| Crystal | Case | Functional | Remark | Segregation energy from the fifth atomic layer to the top atomic layer (a covered site) (negative if favourable) [eV] |
|---|---|---|---|---|
| H-covered 2×2 AlN(0001) with adsorbed N adatoms | neutral B atom on Al's site, surface cell area 1.00 nm² | rev-vdW-DF2//r2SCAN+rVV10 | r2SCAN+rVV10 missed its lab check | -0.89 |